First-principles data

bare monoclinic ZrO2(001), etch step *Zr + *OH + HCl(g) → *Zr-Cl + H2O(g) (HCl turning OH into H2O; once the site has reacted with 1 HCl), 1.07 nm² cell
functional: HSE06-D3(BJ)//r²SCAN+rVV10
remark: the reference surface relaxed to a lower form; the surface is metastable, as it has a lower form
calculated band gap of the thin slab before the reaction step, including surface states: 5.07 eV
vacuum-referenced highest occupied eigenvalue of the slab prior to the step: -8.16 eV
energy of the lowest unoccupied state of the initial slab, referenced to vacuum: -3.10 eV
calculated gap between the highest occupied and lowest unoccupied levels of the thin slab, surface states included, after the step and loss of any gaseous product: 5.07 eV
highest occupied energy level of the slab relative to vacuum after the reaction step and removal of any gaseous product: -8.72 eV
lowest unoccupied energy level of the slab relative to vacuum after the reaction step and removal of any gaseous product: -3.65 eV

a free-standing (011) film of 8 cation layers cut from monoclinic (P21/c) HfO2, with 5 H2O taken up on each face per 37 Å² cell
functional: one-shot HSE06 on r²SCAN+rVV10 orbitals and geometries
remark: not checked against measurements; some molecules are loosely bound and turn easily; sensitive to the arrangement of H
change in ionization potential relative to the bare film (from the bulk VBM, averaged over both surfaces): -0.59 eV

aqueous reaction with reactants H2O2 and Si(OH)3(SbH2) and products H2O and Si(OH)3(OSbH2), undissociated molecules at 1 mol/L in pure water, no explicit solvent
functional: PBE0-D3(BJ)/SMD//B3LYP-D4
remark: checked against only a few measurements
free-energy change ΔG from reactants to products at 25 °C: -412.6 kJ/mol

amorphous In-Ga-Zn oxide (In:Ga:Zn = 2:1:2), O atom (bonded to 2 In and 2 Zn; 3.26 Å from the defect) at an O vacancy holding one H (charge -1; as H on metal; the missing O was bonded to 2 In and 2 Zn; nearest metals In at 2.0 Å, Zn at 2.0 Å, In at 2.1 Å, Zn at 2.3 Å and Ga at 3.4 Å)
functional: r²SCAN
remark: such values missed their lab check; a learned potential made the glass; it may ionize in a larger cell; metals trap two of the electrons, and in HSE06 such forms are almost never as stable as charge +1
¹⁷O quadrupolar coupling constant C_Q: 0.99 MHz
η (EFG): 0.84

amorphous indium gallium zinc oxide with an atomic ratio of In:Ga:Zn = 2:1:3, O atom (bonded to 2 In, 1 Ga and 1 Zn; 2.53 Å from the defect) at interstitial H (charge +1; as a hydroxyl; nearest metals In at 2.5 Å, In at 2.6 Å, Ga at 2.6 Å, Zn at 2.7 Å and In at 2.7 Å)
functional: LAK on r²SCAN geometries
remark: such values missed their lab check; a learned potential made the glass
¹⁷O quadrupolar coupling constant C_Q: 2.35 MHz

3C-silicon carbide (space group F-43m, no. 216), vanadium replacing Si, 3C polytype, charge 0, spin 1/2, about D2d symmetry
functional: HSE
spin population summed over all C atoms: -0.07 electrons
spin population summed over all Si atoms: 0.06 electrons
spin population summed over all V atoms: 1.01 electrons

pristine molybdenum (110) substrate, O atom (bonded to P, and to 2 Mo of the surface) of intact adsorbed BuPO3H2, coverage 0.65 per nm²
functional: r²SCAN+rVV10
bonded O–P distance: 1.53 Å
bond length between adsorbate O and surface Mo: 2.25 Å
vertical distance above the highest heavy atom of the adsorbate-free surface: 1.8 Å

GaAs (gallium arsenide), Si-vacancy pair (SiGa–VGa), charge -1, spin 1/2, about C1 symmetry, nucleus: Ga with 4 As at 2.45 to 2.48 Å, 2.45 Å from the atom with the most spin
functional: HSE
spin density integrated over the atom's Voronoi cell: 0.016 electrons
integrated s spin density inside the atomic PAW sphere: -0.002 electrons
PAW-sphere p spin population of the atom: 0.005 electrons
d-orbital spin population in the atom's PAW sphere: 0.008 electrons

acidic Al–N hydrolysis (cluster: AlCl2(H2O)-NH2, model for: AlN, etchant: aq. H3O⁺), 3 further explicit waters, etchant at 1 mol/L, hydrolysis
functional: PBE0-D3(BJ)/SMD//B3LYP-D4
remark: this method missed its lab check; the change with temperature is unreliable; the metal has fewer neighbors than in many solids, so may react far more easily than its film; the metal may hold too few waters; ωB97M-V's barriers on metals are below measured ones
common logarithm of the transition-state theory (TST) rate per bond per second in 1 molar etchant at 80 °C: 4.4
common logarithm of the transition-state theory (TST) rate per bond per second in 1 molar etchant at 160 °C: 4.3

silicon vacancy with 3 added hydrogen atoms near the interface of Si4O5N2 on silicon(001), 3.4 Å into the Si from interface 1
functional: HSE
remark: one site in one model; a nearby site is lower; a lower state of another sort isn't counted; a broken-symmetry spin state; not checked against measurements
binding energy (positive if bound) relative to 3 separate atoms of interstitial H 5.5 Å into the Si (Fermi level at mid-gap of Si): 6.50 eV

glassy Hf2Si2O5N2, reaction Si-O + HCl → Si-Cl + H-O of one molecule with one Si-O bond, at one 1.6 Å bond picked for a low transition state and for a low product, with the attacked Si bonded to 3 O and 1 N, and the leaving O to 1 Si and 1 Hf at an angle of 137° to the bond
functional: PBE0-D3(BJ) on r²SCAN+rVV10 geometries
remark: a learned potential made the glass; the attacked bond doesn't fully break
calculated E_g(Γ) of the product cell: 4.95 eV

HfO2/SiO2 on a (110)-oriented silicon substrate, O atom (bonded to 3 Hf at 1.99 to 2.05 Å; 2.8 Å from the defect's centre; 1.5 Å into the amorphous HfO2 from the SiO2/HfO2 interface nearest the channel's upper face) at an O vacancy (charge 0; 0.9 Å into the amorphous HfO2 from the SiO2/HfO2 interface nearest the channel's upper face) in a stack
functional: HSE06 ΔSCF
remark: atoms' shifts narrowly missed their lab check; one small model of the interface
O 1s binding energy shift with respect to the same atom without the defect: -0.08 eV

Ni2Si (space group Pnma), B migration by the interstitial mechanism
functional: r²SCAN
remark: not checked against measurements; reaching this path from the most stable site may cost more
3D migration energy barrier E_m without zero-point correction: 1.00 eV
3D migration energy barrier E_m with zero-point correction: 0.97 eV

the reaction H2* → 2 H* on Si-terminated TaSi2(10-12) precovered with 9.2 Cl per nm², 1.53 nm² cell
functional: harmonic transition-state theory on RPBE//rev-vdW-DF2
remark: the layer has a lower arrangement that the search missed; the surface itself rearranges; counts from the reactant's rearranged layer; the top may be too high, as its layer is in a higher form than the reactant's; may include a further rebuilding of the surface; the layer is metastable; getting through the layer probably has a higher barrier
common logarithm of the reaction probability per surface collision from the gas phase at 300 °C, layer blocking not included: -8.6

β-Si3N4(0001) with 6.0 NH2/nm² and 6.0 NH/nm², those unreacted N-H bonds that were held in place (11 per cell) around the step N-H* + MoCl5 → N-MoCl4* + HCl, 1.5 nm² cell
functional: finite-field PBEsol
remark: not checked against measurements; other bonds also changed, which the equation doesn't show; the product may have lower forms; each bond is taken as a local mode
post-reaction IR intensity summed over their stretching modes, with the field perpendicular to the surface: 125 km/mol

ordered ZnSe0.25S0.75 (space group P-43m, no. 215), C replacing Zn (CZn), an ordered alloy
functional: G0W0@r²SCAN + r²SCAN relaxation energies
remark: a charge may not be stable; the host's gap may be too narrow; not converged with the cell's size; not checked against measurements
donor level (0/+1) above E_v: 1.60 eV
acceptor level (-1/0) above E_v: 1.88 eV